First-principles data

We ran MACE-MPA-0 (machine-learned potential) on CuRh3Sc4 (P4/mmm) and found that its lowest zone-centre optic mode frequency (negative when imaginary) is 66.16 1/cm.